DFT results

1. FrRbTeF6 in P3: r2SCAN shifted to the HSE06 gap long-wavelength refractive index 1.60, high-frequency dielectric constant 2.57, optical constant n at 589 nm 1.62, long-wavelength Δn 0.061, birefringence value (Δn) at λ = 589 nm 0.066, Abbe value 46
2. ScCe2Rb3S6 in C2/m, monoclinic: r2SCAN+rVV10 shifted to the HSE06 gap long-wavelength refractive index 2.03, high-frequency dielectric constant 4.12, optical constant n at 589 nm 2.09, long-wavelength Δn 0.095, birefringence value (Δn) at λ = 589 nm 0.115, Abbe value 20
3. MnP3O9 in Cc: r2SCAN+U shifted to the HSE06 gap long-wavelength refractive index 1.60, high-frequency dielectric constant 2.56, optical constant n at 589 nm 1.63, long-wavelength Δn 0.088, birefringence value (Δn) at λ = 589 nm 0.108, Abbe value 30
4. C14H8Cl2N2O in P-1, triclinic: r2SCAN+rVV10 shifted to the HSE06 gap long-wavelength refractive index 1.89, high-frequency dielectric constant 3.57, optical constant n at 589 nm 1.96, long-wavelength Δn 0.577, birefringence value (Δn) at λ = 589 nm 0.667, Abbe value 17
5. Mg30CuSrO32 in P4/mmm, tetragonal: r2SCAN shifted to the HSE06 gap long-wavelength refractive index 1.66, high-frequency dielectric constant 2.75, optical constant n at 589 nm 1.67, long-wavelength Δn 0.012, birefringence value (Δn) at λ = 589 nm 0.015, Abbe value 73
6. Hg2CsBr in P21/m, monoclinic: r2SCAN+rVV10 shifted to the HSE06 gap long-wavelength refractive index 2.49, high-frequency dielectric constant 6.22, optical constant n at 589 nm 3.42, long-wavelength Δn 0.510, birefringence value (Δn) at λ = 589 nm 1.811, direct absorption edge (α = 1 μm⁻¹) 2.17 eV
7. ZnSbAsO6 in P-31c: r2SCAN shifted to the HSE06 gap long-wavelength refractive index 1.93, high-frequency dielectric constant 3.73, optical constant n at 589 nm 1.96, long-wavelength Δn 0.077, birefringence value (Δn) at λ = 589 nm 0.077, Abbe value 41
8. ScOF in Pmmn, orthorhombic: r2SCAN+rVV10 shifted to the HSE06 gap long-wavelength refractive index 1.82, high-frequency dielectric constant 3.31, optical constant n at 589 nm 1.84, long-wavelength Δn 0.152, birefringence value (Δn) at λ = 589 nm 0.164, Abbe value 48
9. SnPO4 in P21/c, monoclinic: r2SCAN shifted to the HSE06 gap long-wavelength refractive index 1.78, high-frequency dielectric constant 3.17, optical constant n at 589 nm 1.81, long-wavelength Δn 0.034, birefringence value (Δn) at λ = 589 nm 0.039, Abbe value 37
10. MnCl2 in P-3m1, trigonal: r2SCAN+U+rVV10 shifted to the HSE06 gap long-wavelength refractive index 1.82, high-frequency dielectric constant 3.31, optical constant n at 589 nm 1.85, long-wavelength Δn 0.047, birefringence value (Δn) at λ = 589 nm 0.051, Abbe value 41; vs measured: MnCl2 (scacchite, R-3m): refractive index 1.708 (at 589 nm, in the basal plane)
11. Ba4GeI4 in C2/m, monoclinic: r2SCAN+rVV10 shifted to the HSE06 gap long-wavelength refractive index 2.50, high-frequency dielectric constant 6.23, optical constant n at 589 nm 2.13, long-wavelength Δn 0.137, birefringence value (Δn) at λ = 589 nm 0.209, direct absorption edge (α = 1 μm⁻¹) 0.84 eV
12. Ba2LaBiO6 in I4/m: r2SCAN shifted to the HSE06 gap long-wavelength refractive index 2.03, high-frequency dielectric constant 4.14, optical constant n at 589 nm 2.09, long-wavelength Δn 0.039, birefringence value (Δn) at λ = 589 nm 0.043, Abbe value 25